Relaxed structures from a DFT study of the reaction O-H* + ZrCp(NMe2)3 → O-Zr(C5H5)(NMe2)2* + HNMe2 (first ligand exchange) on hydroxylated α-Al2O3(0001), with 5.1 terminal OH and 5.1 bridging OH per nm²

They can include metastable forms and reference structures, such as a clean host or a free molecule. Learned potentials proposed many of the starting structures, and made any amorphous part.

A slab (Al56C11H51N3O98Zr), relaxed in r2SCAN+rVV10 with the first 56 atoms held:
220
Lattice="12.5758 0 0 -6.2879 10.891 0 0 0 32.5" pbc="T T F"
H 12.078 0.426 6.001
H 7.579 1.984 6.002
H 3.086 3.545 6.004
H -1.402 5.098 6.001
H 6.686 6.653 6.001
H 2.189 8.203 6
H -2.3 9.76 6
O 7.993 1.371 6.608
O 3.509 2.935 6.607
O -0.982 4.489 6.608
O 7.103 6.043 6.608
O 2.608 7.594 6.608
O -1.886 9.149 6.608
O 6.199 10.703 6.608
H 1.772 1.181 8.071
H 9.855 2.739 8.071
H 5.36 4.297 8.069
H 0.868 5.855 8.068
H -3.622 7.409 8.069
H 4.464 8.963 8.069
H -0.028 10.52 8.068
Al 7.934 1.521 8.303
Al 3.443 3.078 8.303
Al -1.048 4.633 8.303
Al 7.036 6.189 8.303
Al 2.545 7.744 8.303
Al -1.947 9.3 8.302
Al 6.138 10.855 8.303
O 1.209 1.086 8.858
O 9.293 2.642 8.858
O 4.803 4.198 8.859
O 0.311 5.755 8.858
O -4.18 7.31 8.858
O 3.904 8.866 8.857
O -0.588 10.422 8.857
O 10.981 0.625 9.012
O 3.784 1.529 9.037
O 6.489 2.181 9.012
O -0.707 3.085 9.038
O 1.997 3.737 9.011
O 7.378 4.64 9.038
O -2.493 5.293 9.012
O 2.887 6.196 9.038
O 5.591 6.848 9.012
O -1.605 7.752 9.038
O 1.1 8.405 9.012
O 6.479 9.307 9.038
O -3.392 9.96 9.012
O 1.988 10.864 9.038
Al 5.336 1.127 9.858
Al 0.844 2.683 9.858
Al 8.929 4.239 9.858
Al 4.438 5.794 9.858
Al -0.054 7.351 9.858
Al -4.545 8.906 9.858
Al 3.539 10.462 9.858
Al 2.731 0.52 10.202
Al 10.815 2.078 10.205
Al 6.327 3.632 10.203
Al 1.833 5.188 10.2
Al -2.659 6.744 10.204
Al 5.429 8.299 10.202
Al 0.935 9.857 10.202
O 4.304 0.081 11.098
O 6.747 0.549 11.129
O 9.606 0.963 11.14
O -0.189 1.636 11.101
O 2.252 2.101 11.126
O 5.115 2.518 11.141
O 7.898 3.193 11.101
O 10.341 3.665 11.135
O 0.621 4.072 11.139
O 3.408 4.742 11.094
O 5.85 5.212 11.128
O 8.711 5.631 11.146
O -1.091 6.306 11.1
O 1.352 6.774 11.121
O 4.221 7.189 11.129
O 7.004 7.855 11.103
O -3.135 8.327 11.13
O -0.277 8.745 11.142
O 2.506 9.417 11.095
O 4.949 9.884 11.126
O -4.765 10.3 11.137
Al 3.575 3.112 11.949
Al 2.681 7.782 11.936
Al 12.561 0 11.95
Al 8.071 1.564 11.958
Al -0.913 4.679 11.959
Al 7.174 6.224 11.965
Al -1.814 9.342 11.954
Al 5.407 1.034 12.46
Al 0.902 2.585 12.458
Al 9.002 4.148 12.477
Al 4.517 5.691 12.453
Al 0.007 7.262 12.461
Al -4.471 8.796 12.466
Al 3.607 10.373 12.462
O 2.977 6.296 13.239
O 8.36 0.075 13.29
O 11.219 0.492 13.29
O 1.087 0.959 13.323
O 3.866 1.627 13.281
O 6.726 2.045 13.289
O 9.18 2.508 13.311
O -0.631 3.186 13.294
O 2.234 3.591 13.277
O 4.687 4.062 13.326
O 7.462 4.748 13.287
O -2.263 5.16 13.322
O 0.185 5.616 13.287
O 5.831 6.706 13.277
O 8.285 7.173 13.347
O -1.53 7.853 13.29
O 1.337 8.277 13.284
O 3.785 8.738 13.305
O 6.566 9.409 13.268
O -3.159 9.823 13.286
O -0.71 10.299 13.32
Al 2.654 0.512 14.218
Al 10.732 2.085 14.239
Al 6.271 3.628 14.233
Al 1.756 5.178 14.166
Al 5.361 8.289 14.202
Al 0.86 9.864 14.232
Al -2.724 6.738 14.296
Al 3.654 3.016 14.549
Al 2.757 7.696 14.515
Al -1.757 9.247 14.544
Al 6.333 10.8 14.542
Al 8.144 1.495 14.56
Al -0.864 4.597 14.559
Al 7.246 6.122 14.571
O 1.618 6.611 15.326
O 6.996 0.435 15.425
O 9.685 1.056 15.395
O 2.491 1.977 15.418
O 5.2 2.615 15.407
O 0.698 4.184 15.375
O 6.059 5.097 15.426
O 4.291 7.294 15.363
O -2.911 8.226 15.441
O -0.212 8.864 15.382
O 5.184 9.745 15.392
O -4.695 10.405 15.394
O 7.811 3.112 15.497
O -2.014 3.535 15.454
O 3.265 4.606 15.518
O 8.765 5.744 15.474
O -1.165 6.221 15.544
O 6.839 7.736 15.502
O -2.13 10.853 15.518
O -0.321 1.5 15.555
O 2.377 9.26 15.583
Al 5.524 1.048 16.107
Al 1.028 2.63 16.085
Al 4.587 5.745 16.086
Al 0.214 7.315 16.057
Al -4.393 8.842 16.118
Al 3.736 10.388 16.105
H 11.708 1.374 16.347
H 7.229 3.002 16.264
H 2.674 4.547 16.285
H 6.309 7.667 16.314
H -2.667 10.755 16.319
Al 9.204 4.269 16.35
H -1.617 5.93 16.423
H 1.872 9.056 16.397
H 6.338 3.31 17.606
O -2.077 5.142 17.576
H -1.272 4.612 17.661
O 0.727 7.58 17.69
O 5.32 1.006 17.81
H 8.158 1.717 17.811
O 0.862 2.803 17.787
O 4.3 5.886 17.774
O -4.715 8.793 17.793
O 3.778 10.526 17.814
H -1.831 7.657 17.85
H 1.502 7.078 17.955
N 8.381 3.835 18.083
H 6.626 4.993 18.056
H 9.789 2.229 18.21
H 5.775 0.359 18.348
C 6.933 3.969 18.256
H 4.263 9.88 18.33
H 1.278 2.208 18.41
C 8.736 2.434 18.407
H 4.495 5.205 18.416
H -4.25 8.184 18.392
H -2.251 9.126 18.726
C -1.951 8.076 18.847
H 6.643 3.696 19.275
H -0.974 8.059 19.341
H 0.168 5.096 19.383
H 8.53 2.206 19.46
H -1.014 2.706 19.496
H 6.986 6.712 19.519
N -2.969 7.342 19.59
Zr 9.546 5.24 19.663
C -0.554 4.784 20.124
C -1.193 3.523 20.177
H 5.813 5.607 20.253
C 6.747 6.159 20.43
H -3.776 9.062 20.517
N 7.827 5.274 20.841
C -3.284 8.118 20.788
C -1.038 5.57 21.191
H 6.53 6.899 21.214
C 10.498 3.53 21.277
H -2.368 8.379 21.34
H -0.753 6.589 21.408
H -3.935 7.563 21.461
H 9.872 2.707 21.587
H 6.479 4.001 21.849
C -1.984 4.799 21.904
C 7.403 4.571 22.033
H 8.158 3.87 22.382
H -2.539 5.127 22.768
H 7.18 5.271 22.853

A slab (Al56C11H51N3O98Zr), relaxed in r2SCAN+rVV10 with the first 56 atoms held:
220
Lattice="12.5758 0 0 -6.2879 10.891 0 0 0 32.5" pbc="T T F"
H 12.078 0.426 6.001
H 7.579 1.984 6.002
H 3.086 3.545 6.004
H -1.402 5.098 6.001
H 6.686 6.653 6.001
H 2.189 8.203 6
H -2.3 9.76 6
O 7.993 1.371 6.608
O 3.509 2.935 6.607
O -0.982 4.489 6.608
O 7.103 6.043 6.608
O 2.608 7.594 6.608
O -1.886 9.149 6.608
O 6.199 10.703 6.608
H 1.772 1.181 8.071
H 9.855 2.739 8.071
H 5.36 4.297 8.069
H 0.868 5.855 8.068
H -3.622 7.409 8.069
H 4.464 8.963 8.069
H -0.028 10.52 8.068
Al 7.934 1.521 8.303
Al 3.443 3.078 8.303
Al -1.048 4.633 8.303
Al 7.036 6.189 8.303
Al 2.545 7.744 8.303
Al -1.947 9.3 8.302
Al 6.138 10.855 8.303
O 1.209 1.086 8.858
O 9.293 2.642 8.858
O 4.803 4.198 8.859
O 0.311 5.755 8.858
O -4.18 7.31 8.858
O 3.904 8.866 8.857
O -0.588 10.422 8.857
O 10.981 0.625 9.012
O 3.784 1.529 9.037
O 6.489 2.181 9.012
O -0.707 3.085 9.038
O 1.997 3.737 9.011
O 7.378 4.64 9.038
O -2.493 5.293 9.012
O 2.887 6.196 9.038
O 5.591 6.848 9.012
O -1.605 7.752 9.038
O 1.1 8.405 9.012
O 6.479 9.307 9.038
O -3.392 9.96 9.012
O 1.988 10.864 9.038
Al 5.336 1.127 9.858
Al 0.844 2.683 9.858
Al 8.929 4.239 9.858
Al 4.438 5.794 9.858
Al -0.054 7.351 9.858
Al -4.545 8.906 9.858
Al 3.539 10.462 9.858
Al 2.731 0.519 10.202
Al 10.816 2.078 10.205
Al 6.327 3.632 10.204
Al 1.833 5.188 10.2
Al -2.659 6.744 10.205
Al 5.429 8.299 10.202
Al 0.935 9.857 10.202
O 4.304 0.08 11.098
O 6.747 0.549 11.129
O 9.606 0.963 11.14
O -0.189 1.636 11.101
O 2.252 2.101 11.126
O 5.115 2.518 11.14
O 7.898 3.193 11.101
O 10.341 3.665 11.135
O 0.621 4.072 11.139
O 3.408 4.742 11.093
O 5.85 5.212 11.128
O 8.711 5.631 11.146
O -1.091 6.306 11.099
O 1.352 6.774 11.12
O 4.221 7.189 11.128
O 7.004 7.856 11.103
O -3.135 8.327 11.13
O -0.277 8.745 11.142
O 2.507 9.417 11.095
O 4.949 9.884 11.126
O -4.765 10.3 11.137
Al 3.575 3.112 11.949
Al 2.681 7.782 11.935
Al 12.561 0 11.951
Al 8.071 1.564 11.958
Al -0.914 4.679 11.958
Al 7.174 6.224 11.964
Al -1.814 9.341 11.954
Al 5.407 1.033 12.46
Al 0.902 2.585 12.458
Al 9.002 4.147 12.477
Al 4.517 5.691 12.453
Al 0.007 7.262 12.461
Al -4.471 8.797 12.466
Al 3.608 10.374 12.462
O 2.976 6.296 13.238
O 8.36 0.075 13.29
O 11.22 0.493 13.291
O 1.087 0.959 13.323
O 3.866 1.627 13.28
O 6.726 2.045 13.289
O 9.179 2.507 13.311
O -0.632 3.186 13.293
O 2.234 3.591 13.276
O 4.687 4.062 13.325
O 7.461 4.748 13.287
O -2.264 5.16 13.321
O 0.185 5.616 13.286
O 5.83 6.706 13.276
O 8.285 7.173 13.347
O -1.53 7.853 13.289
O 1.337 8.278 13.283
O 3.786 8.738 13.305
O 6.566 9.41 13.269
O -3.159 9.823 13.286
O -0.71 10.299 13.321
Al 2.654 0.512 14.218
Al 10.732 2.085 14.239
Al 6.271 3.628 14.233
Al 1.756 5.178 14.167
Al 5.361 8.289 14.203
Al 0.861 9.864 14.232
Al -2.724 6.738 14.296
Al 3.654 3.016 14.548
Al 2.756 7.695 14.514
Al -1.756 9.247 14.545
Al 6.334 10.801 14.543
Al 8.144 1.495 14.56
Al -0.865 4.597 14.558
Al 7.245 6.122 14.571
O 1.617 6.613 15.325
O 6.996 0.435 15.426
O 9.686 1.057 15.395
O 2.491 1.977 15.418
O 5.2 2.615 15.405
O 0.697 4.185 15.372
O 6.058 5.098 15.425
O 4.29 7.294 15.362
O -2.912 8.227 15.441
O -0.211 8.863 15.384
O 5.184 9.746 15.393
O -4.695 10.404 15.395
O 7.811 3.111 15.497
O -2.015 3.535 15.454
O 3.264 4.607 15.516
O 8.764 5.745 15.473
O -1.167 6.22 15.54
O 6.838 7.736 15.5
O -2.129 10.853 15.518
O -0.319 1.502 15.558
O 2.376 9.261 15.579
Al 5.524 1.049 16.108
Al 1.031 2.633 16.086
Al 4.586 5.745 16.086
Al 0.213 7.312 16.058
Al -4.394 8.841 16.118
Al 3.736 10.388 16.105
H 11.708 1.376 16.349
H 7.231 3.001 16.265
H 2.679 4.545 16.288
H 6.312 7.667 16.314
H -2.668 10.756 16.319
Al 9.204 4.27 16.351
H -1.62 5.932 16.42
H 1.87 9.062 16.393
H 6.335 3.315 17.609
O -2.08 5.148 17.574
H -1.272 4.622 17.663
O 0.713 7.552 17.698
O 5.32 1.011 17.81
H 8.151 1.72 17.821
O 0.876 2.817 17.787
O 4.29 5.881 17.772
H -1.841 7.675 17.842
O -4.727 8.782 17.791
O 3.768 10.518 17.814
H 6.627 5 18.049
H 1.497 7.057 17.952
N 8.38 3.839 18.083
H 9.784 2.23 18.216
C 6.932 3.976 18.255
H 4.255 9.875 18.33
H 5.773 0.364 18.352
H 1.301 2.233 18.415
C 8.732 2.439 18.413
H 4.512 5.215 18.42
H -4.256 8.181 18.393
H -2.264 9.142 18.72
C -1.959 8.092 18.839
H 6.641 3.71 19.276
H -0.98 8.078 19.331
H 0.168 5.096 19.372
H 8.527 2.216 19.467
H -1.02 2.708 19.503
H 6.983 6.719 19.512
N -2.972 7.354 19.586
Zr -3.029 5.25 19.66
C -0.553 4.79 20.117
C -1.195 3.53 20.179
H 5.81 5.619 20.256
C 6.746 6.17 20.426
H -3.781 9.069 20.519
N 7.826 5.286 20.838
C -3.283 8.127 20.787
C -1.032 5.583 21.181
H 6.533 6.914 21.208
C 10.499 3.547 21.281
H -2.364 8.392 21.333
H -0.744 6.602 21.39
H -3.927 7.569 21.463
H 9.872 2.727 21.599
H 6.484 4.012 21.852
C -1.979 4.819 21.9
C 7.405 4.587 22.034
H 8.162 3.892 22.388
H -2.531 5.154 22.764
H 7.177 5.292 22.849

A slab (Al56C11H51N3O98Zr), relaxed in r2SCAN+rVV10 with the first 56 atoms held:
220
Lattice="12.5758 0 0 -6.2879 10.891 0 0 0 32.5" pbc="T T F"
H 12.078 0.426 6.001
H 7.579 1.984 6.002
H 3.086 3.545 6.004
H -1.402 5.098 6.001
H 6.686 6.653 6.001
H 2.189 8.203 6
H -2.3 9.76 6
O 7.993 1.371 6.608
O 3.509 2.935 6.607
O -0.982 4.489 6.608
O 7.103 6.043 6.608
O 2.608 7.594 6.608
O -1.886 9.149 6.608
O 6.199 10.703 6.608
H 1.772 1.181 8.071
H 9.855 2.739 8.071
H 5.36 4.297 8.069
H 0.868 5.855 8.068
H -3.622 7.409 8.069
H 4.464 8.963 8.069
H -0.028 10.52 8.068
Al 7.934 1.521 8.303
Al 3.443 3.078 8.303
Al -1.048 4.633 8.303
Al 7.036 6.189 8.303
Al 2.545 7.744 8.303
Al -1.947 9.3 8.302
Al 6.138 10.855 8.303
O 1.209 1.086 8.858
O 9.293 2.642 8.858
O 4.803 4.198 8.859
O 0.311 5.755 8.858
O -4.18 7.31 8.858
O 3.904 8.866 8.857
O -0.588 10.422 8.857
O 10.981 0.625 9.012
O 3.784 1.529 9.037
O 6.489 2.181 9.012
O -0.707 3.085 9.038
O 1.997 3.737 9.011
O 7.378 4.64 9.038
O -2.493 5.293 9.012
O 2.887 6.196 9.038
O 5.591 6.848 9.012
O -1.605 7.752 9.038
O 1.1 8.405 9.012
O 6.479 9.307 9.038
O -3.392 9.96 9.012
O 1.988 10.864 9.038
Al 5.336 1.127 9.858
Al 0.844 2.683 9.858
Al 8.929 4.239 9.858
Al 4.438 5.794 9.858
Al -0.054 7.351 9.858
Al -4.545 8.906 9.858
Al 3.539 10.462 9.858
Al 2.732 0.519 10.202
Al 10.816 2.078 10.205
Al 6.327 3.631 10.204
Al 1.833 5.188 10.2
Al -2.659 6.744 10.204
Al 5.429 8.299 10.202
Al 0.935 9.857 10.203
O 4.305 0.08 11.099
O 6.747 0.549 11.13
O 9.606 0.963 11.14
O -0.189 1.636 11.101
O 2.252 2.101 11.126
O 5.115 2.518 11.141
O 7.898 3.193 11.101
O 10.341 3.665 11.134
O 0.621 4.072 11.138
O 3.408 4.742 11.094
O 5.85 5.212 11.128
O 8.71 5.631 11.145
O -1.091 6.307 11.099
O 1.352 6.774 11.12
O 4.221 7.19 11.128
O 7.004 7.856 11.102
O -3.135 8.327 11.13
O -0.277 8.745 11.142
O 2.507 9.417 11.095
O 4.949 9.885 11.126
O -4.765 10.3 11.137
Al 12.561 0 11.95
Al 3.575 3.112 11.949
Al 2.681 7.782 11.935
Al 8.071 1.564 11.959
Al -0.914 4.679 11.958
Al 7.174 6.224 11.964
Al -1.815 9.341 11.956
Al 5.408 1.033 12.461
Al 0.902 2.585 12.458
Al 9.001 4.147 12.477
Al 4.517 5.691 12.453
Al 0.007 7.262 12.461
Al -4.47 8.797 12.466
Al 3.608 10.374 12.462
O 2.976 6.297 13.238
O 8.36 0.076 13.289
O 11.219 0.493 13.29
O 1.087 0.96 13.322
O 3.867 1.627 13.281
O 6.726 2.045 13.29
O 9.179 2.508 13.312
O -0.632 3.187 13.293
O 2.234 3.592 13.277
O 4.686 4.062 13.325
O 7.461 4.748 13.286
O -2.264 5.159 13.318
O 0.186 5.616 13.286
O 5.83 6.706 13.276
O 8.285 7.173 13.346
O -1.528 7.854 13.291
O 1.337 8.278 13.282
O 3.786 8.739 13.304
O 6.566 9.41 13.267
O -3.157 9.823 13.286
O -0.708 10.297 13.325
Al 2.655 0.512 14.219
Al 10.732 2.086 14.239
Al 6.271 3.629 14.234
Al 1.756 5.179 14.167
Al 5.361 8.29 14.202
Al 0.863 9.863 14.231
Al -2.724 6.737 14.295
Al 3.653 3.017 14.549
Al 2.756 7.696 14.513
Al -1.752 9.245 14.55
Al 6.334 10.802 14.541
Al 8.144 1.496 14.562
Al -0.866 4.597 14.557
Al 7.244 6.122 14.57
O 1.619 6.616 15.327
O 6.997 0.434 15.429
O 9.686 1.058 15.396
O 2.491 1.978 15.418
O 5.2 2.615 15.406
O 0.697 4.187 15.375
O 6.058 5.098 15.425
O 4.29 7.296 15.362
O -2.912 8.228 15.442
O -0.205 8.858 15.394
O 5.186 9.747 15.392
O -4.695 10.406 15.392
O 7.81 3.113 15.499
O -2.015 3.536 15.455
O 3.264 4.608 15.518
O 8.762 5.745 15.472
O -1.175 6.219 15.529
O 6.837 7.737 15.496
O -2.128 10.851 15.518
O -0.321 1.503 15.553
O 2.377 9.268 15.571
Al 5.524 1.049 16.107
Al 1.029 2.632 16.085
Al 4.586 5.747 16.086
Al 0.206 7.297 16.062
Al -4.396 8.843 16.116
Al 3.74 10.39 16.104
H 11.708 1.382 16.345
H 7.228 3.006 16.267
H 2.674 4.549 16.285
H 6.315 7.668 16.313
H -2.661 10.752 16.323
Al 9.205 4.273 16.353
H -1.627 5.937 16.414
H 1.859 9.093 16.379
H 6.361 3.252 17.638
O -2.082 5.167 17.57
H -1.266 4.657 17.669
O 0.652 7.436 17.727
O 5.306 1.004 17.808
H 8.213 1.719 17.821
O 0.861 2.8 17.787
O 4.301 5.887 17.774
H -1.854 7.725 17.842
O -4.743 8.786 17.785
O 3.756 10.506 17.814
H 1.47 6.98 17.945
H 6.611 4.955 18.043
N 8.393 3.84 18.088
H 9.834 2.265 18.218
C 6.944 3.944 18.266
H 4.244 9.863 18.33
H 5.768 0.371 18.358
H 1.283 2.208 18.41
C 8.777 2.449 18.416
H 4.506 5.211 18.417
H -4.27 8.192 18.394
H -2.298 9.185 18.722
C -1.979 8.14 18.839
H 6.666 3.688 19.293
H -1.001 8.135 19.332
H 0.162 5.169 19.37
H 8.579 2.219 19.47
H -0.995 2.764 19.511
H 6.973 6.704 19.475
N -2.985 7.389 19.583
Zr -3.027 5.284 19.657
C -0.551 4.852 20.118
C -1.179 3.586 20.186
H 5.81 5.61 20.24
C 6.741 6.172 20.4
H -3.815 9.094 20.516
N 7.828 5.305 20.83
C -3.309 8.157 20.784
C -1.039 5.645 21.178
H 6.521 6.93 21.165
C -2.063 3.597 21.287
H -2.395 8.43 21.334
H -0.762 6.668 21.384
H -3.949 7.591 21.456
H 9.893 2.773 21.606
H 6.49 4.043 21.865
C -1.978 4.874 21.901
C 7.41 4.623 22.037
H 8.169 3.934 22.4
H -2.533 5.206 22.764
H 7.182 5.338 22.843

A slab (Al56C11H51N3O98Zr), relaxed in r2SCAN+rVV10 with the first 56 atoms held:
220
Lattice="12.5758 0 0 -6.2879 10.891 0 0 0 32.5" pbc="T T F"
H 12.078 0.426 6.001
H 7.579 1.984 6.002
H 3.086 3.545 6.004
H -1.402 5.098 6.001
H 6.686 6.653 6.001
H 2.189 8.203 6
H -2.3 9.76 6
O 7.993 1.37 6.608
O 3.509 2.935 6.608
O -0.982 4.489 6.608
O 7.103 6.042 6.608
O 2.608 7.594 6.608
O -1.886 9.149 6.608
O 6.199 10.703 6.608
H 1.772 1.181 8.071
H 9.855 2.739 8.071
H 5.36 4.297 8.069
H 0.868 5.855 8.068
H -3.622 7.409 8.068
H 4.464 8.963 8.068
H -0.028 10.52 8.068
Al 7.934 1.521 8.303
Al 3.443 3.078 8.302
Al -1.048 4.634 8.303
Al 7.036 6.189 8.303
Al 2.545 7.744 8.302
Al -1.947 9.3 8.302
Al 6.138 10.856 8.303
O 1.209 1.086 8.858
O 9.294 2.642 8.858
O 4.803 4.198 8.859
O 0.311 5.755 8.858
O -4.18 7.31 8.858
O 3.904 8.866 8.857
O -0.588 10.422 8.856
O 10.981 0.625 9.012
O 3.784 1.529 9.038
O 6.489 2.181 9.012
O -0.707 3.085 9.038
O 1.997 3.737 9.012
O 7.378 4.64 9.038
O -2.493 5.293 9.012
O 2.887 6.196 9.038
O 5.591 6.848 9.012
O -1.605 7.752 9.038
O 1.1 8.405 9.012
O 6.479 9.307 9.038
O -3.392 9.96 9.012
O 1.988 10.864 9.038
Al 5.336 1.127 9.858
Al 0.844 2.683 9.858
Al 8.929 4.239 9.858
Al 4.438 5.794 9.858
Al -0.054 7.351 9.858
Al -4.545 8.906 9.858
Al 3.54 10.462 9.858
Al 2.733 0.52 10.204
Al 10.816 2.076 10.204
Al 6.326 3.632 10.204
Al 1.833 5.188 10.202
Al -2.657 6.744 10.202
Al 5.426 8.3 10.201
Al 0.936 9.857 10.204
O 4.306 0.08 11.1
O 6.747 0.55 11.133
O 9.607 0.964 11.142
O -0.187 1.635 11.098
O 2.255 2.103 11.13
O 5.116 2.519 11.143
O 7.898 3.189 11.1
O 10.338 3.658 11.129
O 0.625 4.075 11.141
O 3.406 4.745 11.098
O 5.846 5.216 11.127
O 8.709 5.632 11.137
O -1.084 6.302 11.098
O 1.356 6.77 11.127
O 4.216 7.187 11.139
O 6.997 7.86 11.094
O -3.135 8.33 11.126
O -0.274 8.744 11.139
O 2.507 9.415 11.098
O 4.949 9.883 11.126
O -4.766 10.3 11.14
Al 7.171 6.231 11.947
Al 12.558 0.004 11.952
Al 8.07 1.559 11.962
Al 3.578 3.115 11.956
Al -0.914 4.671 11.956
Al 2.678 7.784 11.952
Al -1.81 9.34 11.954
Al 5.41 1.03 12.466
Al 0.913 2.587 12.462
Al 8.997 4.144 12.463
Al 4.506 5.698 12.46
Al 0.016 7.252 12.461
Al -4.475 8.814 12.458
Al 3.607 10.365 12.462
O 8.361 0.074 13.283
O 11.22 0.487 13.284
O 1.09 0.956 13.32
O 3.87 1.626 13.284
O 6.731 2.046 13.3
O 9.17 2.513 13.327
O -0.623 3.184 13.278
O 2.236 3.596 13.293
O 4.679 4.066 13.321
O 7.452 4.737 13.266
O -2.251 5.155 13.283
O 0.189 5.621 13.324
O 2.967 6.291 13.275
O 5.827 6.712 13.286
O 8.269 7.185 13.304
O -1.523 7.85 13.273
O 1.338 8.263 13.283
O 3.784 8.732 13.316
O 6.562 9.407 13.275
O -3.151 9.827 13.287
O -0.706 10.291 13.325
Al 2.659 0.515 14.223
Al 10.744 2.07 14.218
Al 6.251 3.63 14.217
Al 1.759 5.179 14.222
Al -2.735 6.741 14.209
Al 5.351 8.295 14.219
Al 0.867 9.844 14.234
Al 7.233 6.139 14.538
Al 2.747 7.681 14.547
Al -6.235 10.799 14.548
Al 8.147 1.468 14.569
Al 3.649 3.021 14.557
Al -0.846 4.578 14.559
Al -1.742 9.245 14.551
O 8.781 5.738 15.336
O 6.989 0.416 15.416
O 9.701 1.05 15.391
O 2.497 1.972 15.419
O 5.202 2.619 15.392
O -2.004 3.524 15.407
O 0.705 4.168 15.395
O 6.089 5.082 15.401
O 1.593 6.633 15.406
O 4.297 7.281 15.382
O -2.899 8.195 15.396
O -0.201 8.836 15.385
O 5.194 9.751 15.41
O -4.686 10.397 15.384
O -0.318 1.509 15.535
O 2.365 9.274 15.519
O 7.796 3.065 15.602
O 3.28 4.619 15.555
O -1.218 6.165 15.57
O 6.868 7.731 15.556
O -2.109 10.84 15.565
Al 5.541 1.067 16.122
Al 1.039 2.613 16.117
Al 9.143 4.226 16.12
Al 4.644 5.734 16.116
Al 0.143 7.288 16.116
Al -4.342 8.844 16.11
Al 3.729 10.373 16.113
H 11.69 1.42 16.316
H 2.727 4.525 16.347
H 6.307 7.639 16.344
H 7.208 2.976 16.37
H -1.751 6.043 16.377
H 1.893 9.152 16.361
H -2.662 10.728 16.356
O 5.494 1.19 17.825
O 0.895 2.644 17.821
O 9.181 4.627 17.77
O 4.567 5.816 17.816
O 0.079 7.403 17.816
O -4.382 8.977 17.809
O 3.429 10.266 17.764
H 5.872 0.519 18.396
H 8.426 1.348 18.411
H 1.386 2.041 18.379
H 5.052 5.225 18.392
H 0.51 6.771 18.39
H -3.997 8.318 18.388
H 9.457 4.037 18.474
H 3.929 10.256 18.611
H 10.968 2.064 18.9
H 6.376 10.311 19.028
H 4.953 8.257 19.206
C 8.768 1.886 19.283
H 1.451 9.922 19.307
C 10.119 2.247 19.545
C 6.018 10.536 20.044
H -0.12 10.183 20.126
H -0.186 0.723 20.208
H 0.684 8.613 20.193
C 4.582 8.626 20.172
C 0.869 9.695 20.208
H 3.55 8.283 20.276
N 4.652 10.079 20.256
C 7.98 2.315 20.372
H 6.912 2.182 20.468
H 6.717 10.042 20.735
C 10.159 2.891 20.801
H 5.186 8.147 20.957
Zr 9.506 0.416 21.196
C 8.84 2.918 21.318
H -1.533 3.276 21.287
N 1.572 10.102 21.408
H 8.539 3.331 22.269
C 0.82 9.78 22.6
H -0.169 10.265 22.6
H 0.646 8.697 22.68
H 3.947 9.447 22.934
N 10.182 0.663 23.116
H 1.355 10.107 23.493
H 10.317 2.685 23.641
C 4.235 10.239 23.637
H 5.314 10.136 23.822
C 10.549 1.701 24.046
H -0.95 1.673 24.276
H 3.709 10.032 24.582
H 10.015 1.592 25.001
